Q: What does DFT-PBEsol give for SnIn5Mg2Ni4 in P-42m?
A: The volume is 19.0 Å³ per atom.

Task: estimate the HSE12s result for AlW in P-1.
Answer: density of states N(E) averaged over approximately EF ± 0.4 eV 0.380 states/eV per atom

Q: What does SevenNet-0 (machine-learned potential) give for AuSrGe3 in I4mm (remark: without LO-TO splitting)?
A: The top zone-centre optical mode is 187 cm⁻¹.

Task: estimate the DFT-r2SCAN result for MnBa2TeO6 in Fm-3m ((001)-plane biaxial strain: -1.5%) (remark: not the ground state).
Answer: lowest zone-center optical phonon frequency (negative if imaginary) 99.81 cm⁻¹

Q: What does DFT (LDA) give for Cu2Sr in P6/mmm (cell parameters taken from SrZn2) (remark: without LO-TO splitting)?
A: The top zone-centre optical mode is 132 cm⁻¹.

Task: estimate the DFT-HSE06 result for strontium peroxide (SrO2) in Cmcm (cell parameters taken from CaO2).
Answer: computed band gap 4.80 eV

Task: estimate the PBEsol+DMFT result for Al2TaNbSe8 in Immm.
Answer: largest long-lived d-shell local moment in the paramagnetic state 0.068 μB, largest instantaneous d-shell magnetic moment 1.678 μB and ratio of the quasiparticle effective mass to the band mass 1.030

Task: estimate the DFT-HSE06 result for ZnAsTe in Pmn21 (on the lattice of CoAsTe).
Answer: computed band gap 0.00 eV